Calculated properties

According to r2SCAN+rVV10, a 90° (101) domain wall with head-to-tail polarization in ferroelectric Pca2_1 ZrO2 (a twin that exchanges a and c, by the operation (c,-b,a)) (remark: not checked against measurements) has an E_DW of 582.2 mJ/m², a barrier for rigid one-step wall motion, O staying in its cation tetrahedron of 41.6 mJ/m², a threshold electric field for barrierless motion of the entire domain wall at 0 K (O stays in its cation tetrahedron) of 5.2 MV/cm, a polarisation jump ΔP across the wall, oxygen not leaving its cation tetrahedron of 74.6 μC/cm2 and a domain-wall expansion (wall-normal) of 3 pm. According to HSE06 on r2SCAN+rVV10 geometries, a 180° ferroelectric domain wall lying in the (21-30) plane of wurtzite ZnSe (array of kinks spaced 2.5 cells apart on an IDB*, wall moves as the kinks move) (remark: not checked against measurements) has an E_DW of 141 mJ/m² and a DW migration barrier (whole wall, one step) of 78.2 mJ/m². At the LDA on r2SCAN+rVV10 geometries level, a 180° ferroelectric domain wall lying in the (21-30) plane of wurtzite ZnO (IDB*, kink density 1 per 2.5 cells, wall displacement via kink migration, ε_xx = ε_yy = +5% with z along the polar axis) (remark: not checked against measurements) shows an E_DW of 138 mJ/m² and a DW migration barrier (whole wall, one step) of 36.3 mJ/m². According to LDA on r2SCAN+rVV10 geometries, a 180° ferroelectric domain wall lying in the (21-30) plane of wurtzite AlN (IDB*, kink density 1 per 2.5 cells, wall displacement via kink migration, ε_xx = ε_yy = -2% with z along the polar axis) (remark: not checked against measurements) has an E_DW of 335.4 mJ/m² and a DW migration barrier (whole wall, one step) of 241.2 mJ/m². At the HSE06 on r2SCAN+rVV10 geometries level, a 180° ferroelectric domain wall lying in the (10-10) plane of wurtzite MgTe (zigzag-oriented inversion boundary, IDB* structure) (remark: not checked against measurements) shows an E_DW of 62.9 mJ/m² and a DW migration barrier (whole wall, one step) of 155.3 mJ/m². At the PBEsol level, the 180° domain wall on (11-20) in R3c LiTaO3 (the Y wall, at +1% biaxial strain across the polar axis) (remark: not checked against measurements) shows an E_DW of 63.9 mJ/m², a DW migration barrier (whole wall, one step) of 17.8 mJ/m² and a ΔP across the domain wall of 113.1 μC/cm2. At the PBEsol level, the 180° domain wall on (100) in polar orthorhombic (Pca21) Hf0.5Zr0.5O2 (with the tetragonal pattern kept and the polar layers shifted by half a cell, cations ordered in planes that alternate along a) (remark: not checked against measurements; the cell's two walls may interact) shows an E_DW of 403.6 mJ/m² and a barrier for rigid one-step wall motion, O staying in its cation tetrahedron of 14.0 mJ/m². At the r2SCAN+rVV10 level, the head-to-tail 90° domain wall on (101) in tetragonal PbTiO3 (remark: not checked against measurements) shows an E_DW of 69.5 mJ/m², a DW migration barrier (whole wall, one step) of 8.0 mJ/m², a ΔP across the domain wall of 142.2 μC/cm2, a domain-wall expansion (wall-normal) of 1 pm and a largest Bloch-like polar displacement in the wall of 0.000 Å. According to HSE06 on r2SCAN+rVV10 geometries, the 180° domain wall on (010) in polar orthorhombic (Pca21) HfO2 (+2% biaxial strain across the polar axis, wall with polar layers in register and the tetragonal pattern reversed (locally Pbca)) (remark: not checked against measurements) has an E_DW of 37.2 mJ/m² and a wall-migration energy barrier for a single step of the entire wall, with O moving across the cation plane of 297.0 mJ/m². According to r2SCAN on r2SCAN+rVV10 geometries, the 180° domain wall on (010) in polar orthorhombic (Pca21) Hf0.625Zr0.375O2 (tetragonal component switched, polar layers matched across the boundary, locally orthorhombic Pbca, one sample of random alloy disorder on 168 sites) (remark: not checked against measurements) has an E_DW of -21 mJ/m² and a mean barrier for the wall to move one step, held flat (with oxygen staying in its cation tetrahedron) of 588 mJ/m². According to r²SCAN, a 180° ferroelectric domain wall lying in the (21-30) plane of wurtzite MgSe (IDB*, kink density 1 per 2.5 cells, wall displacement via kink migration, ε_xx = ε_yy = -3% with z along the polar axis) (remark: not checked against measurements) has an E_DW of 111 mJ/m², a DW migration barrier (whole wall, one step) of 84.3 mJ/m² and a ΔP across the domain wall of 111.4 μC/cm2. According to HSE06 on r2SCAN+rVV10 geometries, the 180° domain wall on (11-20) in wurtzite AlP (the armchair inversion boundary) (remark: not checked against measurements) has an E_DW of 235.9 mJ/m² and a DW migration barrier (whole wall, one step) of 250.6 mJ/m².